Calculated properties

According to DFT (LDA), aluminum-substituted ZrO2 in the ferroelectric o-phase (Pca21) with a cation doping level of 6.25%, a compensating vacancy concentration of 1.56% of O sites and sequential dopant filling of adjacent (001) cation layers (mechanically free Zr30Al2O63 cell, single-domain switching by way of Pbcm, oxygen traversing the cation layers) (remark: not checked against measurements) has a ferroelectric switching barrier of 104.1 meV per formula unit, an end-point energy difference of the switching path (final minus initial) at fixed dopant arrangement of -0.1 meV per formula unit and a switched charge density along c divided by two (Ps) of 68.9 μC/cm².
According to DFT (r2SCAN), the Si(B)-V(B) complex in hexagonal BN (expt. lattice, Q = -2) (remark: such values missed their lab check, which had only other elements) has an initial-state B 1s core-level binding energy shift relative to the pristine crystal for an atom 3.9 Å from the defect center of -1.55 eV.
At the hybrid DFT (HSE06) level, the Sc(Hf)-Si(Hf) complex in ferroelectric orthorhombic HfO2 (charge -2, spin 1/2, about C1 symmetry, nucleus: Hf with 7 O at 2.09 to 2.23 Å, 3.32 Å from the atom with the most spin) (remark: the electron may be partly the host's own) shows a net unpaired spin inside the atomic Voronoi polyhedron of 0.004 electrons and an integrated d spin density inside the atomic PAW sphere of 0.003 electrons.
According to DFT (PBEsol), TiO2 in the rutile structure with Mg on 1 of the Ti sites and 1 O site left vacant in 8 formula units (lowest-energy configuration found, (101) film coherently strained to SnO2, space group P1, ideal rutile axes) (remark: not checked against measurements; for one orientation of the dopants; the film keeps a shear from its dopants' order) has a lattice parameter a of 4.747 Å, a cell parameter along the b axis of 4.770 Å and a cell parameter along the c axis of 2.954 Å.
At the rev-vdW-DF2 level, CH3CH2CH2CH3 on θ-CuAl2(101), Al/Cu termination (remark: this method missed its lab check on binding energies) shows an adsorption Gibbs free energy ΔG_ads(T, p) at T = 200 °C and p = 10 Pa, harmonic approximation of 0.76 eV, an adsorption Gibbs free energy ΔG_ads(T, p) at T = 300 °C and p = 10 Pa, harmonic approximation of 0.98 eV and an adsorption Gibbs free energy ΔG_ads(T, p) at T = 400 °C and p = 10 Pa, harmonic approximation of 1.19 eV.
According to BEEF-vdW on rev-vdW-DF2 geometries, an ordered monolayer of the phosphonic acid C10H6F17O3P (R-PO(OH)2 → RPO3H* + ½ H2, R = 1H,1H,2H,2H-perfluorodecyl) on bare θ-TaN(0001), ending in Ta (2.69 molecules per nm², 1 per cell) (remark: this kind of calculation missed its lab check; such changes were mostly too negative; a packing that reacted further is lower, so the layer may not last) has a WF shift vs. uncoated substrate of -1.75 eV.
According to r2SCAN+rVV10, a 2-atom Al cluster on TiN(111), with a full layer of F in the places of the next N (lowest flat-lying form) (remark: an idealized termination) has a shortest Al-Al internuclear distance in the cluster of 2.99 Å, a min. distance to a surface fluorine atom of 1.97 Å, an overall charge state of the cluster from Bader charge analysis of 1.08 e, a total Hirshfeld spin moment of the cluster of 0.8 μB and an adhesion energy of the cluster to the support, without cluster relaxation energy (positive = attractive) of 0.80 eV.
According to rev-vdW-DF2, a bilayer of GaSe-type Ga2SSe (Se-Ga-Ga-S from the bottom) on GaSe in AbbA CaaC stacking (site order bottom to top, uppercase = anion, coherently strained layers) (remark: not checked against measurements) has an out-of-plane potential difference (top minus bottom, in vacuum) of -241.0 mV, a rigid-layer shear mode frequency of 13.5 cm^-1 and an interlayer breathing mode frequency in the rigid-layer approximation of 25.7 cm^-1.
At the DFT (PBEsol) level, In at the coincidence interface of Ir(111) with Ti-terminated TiN(111) (one solute atom per 1.02 nm², matched at 16:13 surface cells, rotated by 13.9°, TiN strained by 0.8% and 0.8%) (remark: not checked against measurements; an idealized interface, with no sites tried inside the TiN) shows a solute segregation energy to the lowest-energy site from a substitutional site in bulk Ir (negative if bound) of -0.39 eV.
At the DFT (PBEsol) level, Al(i) in rock-salt MgO (lowest-energy structure on the migration pathway) (remark: not checked against measurements) shows a trace of the relaxation volume tensor for q = +1, EF at the VBM of 29.9 Å³ and a defect relaxation volume in charge state +1 at EF = E_CBM of 39.6 Å³.
At the HSE06 on r2SCAN geometries level, an H atom (neighbours Ga at 1.67 Å (which has 4 O), Zn at 1.72 Å (3 O); nearest O at 2.51 and 2.58 Å) at interstitial H (charge -1; as H on metal; nearest metals Ga at 1.7 Å, Zn at 1.7 Å, Zn at 2.7 Å, Ga at 3.3 Å and Ga at 3.3 Å) in amorphous form of InGaZnO4 (remark: such values missed their lab check, which had only other elements; a learned potential made the glass; usually not the lowest form at this charge; includes a lasting rearrangement of the glass) shows a ²H quadrupole coupling C_Q (eQV_zz/h) of 0.085 MHz and an asymmetry ηQ of the quadrupole coupling tensor of 0.15.
At the r2SCAN+rVV10 level, the reaction F* + H* → HF(g) (recombinative desorption) at an adatom and the nearest rest atom (Ge-F and Ge-H) on otherwise clean Si(111)2×2 with adatoms (1.54 nm² surface cell) (remark: not checked against measurements) shows an overall reaction energy, products separated of 1.38 eV, a reaction energy ΔE before by-product desorption, products adsorbed of 1.37 eV and an energy cost of desorbing the gaseous product from the surface of 0.01 eV.
According to HSE06-D3(BJ) on r2SCAN+rVV10 geometries, a single F atom on a freestanding 1H-WS2 monolayer with one S vacancy in the top surface (remark: barely checked against measurements) has a binding energy Eb at the lowest-energy site (with respect to the isolated atom, positive for binding) of 3.94 eV, an energy relative to ½ F2, at its deepest site of -3.18 eV and a deepest-site energy with respect to the adsorbed atom on the undefected layer of -2.90 eV.
According to RPBE + defect scattering theory, the N(i)-V(Ti) complex in Al2Ti in Cmmm (a < b setting) (remark: not checked against measurements) has a direction-averaged residual resistivity per atomic percent in the dilute limit of 58.2 μΩ cm per at.%.
At the B3LYP-D4/C-PCM level, the first intermediate in the aqueous oxidation of the Ge-Si bond of Ge(SiH3)(OH)2-SiH3 (a cluster model of SiGe) by H2O2 (6 further explicit waters, etchant at 1 mol/L, multistep oxidation; at this point: with the bond whole) shows an interatomic distance r(Ge-Si) for the bond to the departing group of 2.418 Å.
At the DFT (r2SCAN) level, an excess hydrogen atom in a-Ti47N33O20 (avg. over cells, w/o ZPE) (remark: not checked against measurements; a learned potential made the glass) shows an energy change per atom on dissolving from H2 gas into the most stable site of -0.55 eV.